First-principles data

At the HSE06 level, a near-interface Ga vacancy, HfO2 on (110) GaAs (depth 3.3 Å in GaAs from interface 2, the lower (110) GaAs face in contact with HfO2, bonded to 4 As) (remark: one site in one model; a metastable level; the defect moves or rebonds away from this site; includes a wider rearrangement of the stack; not converged with the cell's size; this method missed its lab check; includes rebonding) shows a Franck–Condon (vertical) charge transition level, +3 → +2, above the GaAs valence band edge of 1.01 eV, a reorganization energy in the final charge state, q = +3 → +2 of 0.58 eV, a Franck–Condon (vertical) charge transition level, +2 → +3, above the GaAs valence band edge of -0.37 eV, a reorganization energy in the final charge state, q = +2 → +3 of 0.80 eV and a mass-weighted atomic displacement on charge capture or emission, ΔQ (+3/+2) of 9.3 amu^½ Å. At the HSE06 level, H interstitial adjacent to the As-terminated GaAs(001)/Al2O3 interface (2.4 Å into the GaAs from interface 2, the lower As-terminated (001) face of GaAs against Al2O3, bonded to 1 As at charge +1, bonded to 1 Ga at charge -1) (remark: one site in one model; a metastable level; its depth differs with its charge; this method missed its lab check; includes rebonding) shows a Franck–Condon (vertical) charge transition level, 0 → -1, above the GaAs valence band edge of 1.35 eV, a reorganization energy in the final charge state, q = 0 → -1 of 1.32 eV and a mass-weighted atomic displacement on charge capture or emission, ΔQ (0/-1) of 8.6 amu^½ Å.